Simulation summary

compound; symmetry; case; functional; mean distance to the nearest neighbour [Å]; distance between the film's outermost nuclei [Å]; shortest distance between two atoms [Å]
orthorhombic Ru2Si; #62; (001) slab, 14.8 Å film; DFT-PBEsol; 2.423; 13.29; 2.333